Computed values

| formula | case | method | remark | O 1s binding energy shift in the initial-state approximation, relative to the O mean in the pristine film [eV] | initial-state contribution to the O 1s binding energy shift, referenced to the same atom with no defect present [eV] |
|---|---|---|---|---|---|
| amorphous InGaZnO4 cooled from the melt at 3 K/ps | O atom (bonded to 1 In, 1 Ga and 1 Zn; to 1 In, 1 Ga and 2 Zn without the defect; 2.62 Å from the defect) at interstitial H (charge -1; as H on metal; nearest metals Zn at 1.6 Å, Zn at 1.7 Å, Ga at 2.7 Å, In at 2.9 Å and In at 3.3 Å) | DFT-r2SCAN | not checked against measurements; a learned potential made the glass; usually not the lowest form at this charge; without the cell's charged background, about 0.2 eV higher per unit of positive charge; with the core hole its sign may differ | -0.21 | -0.59 |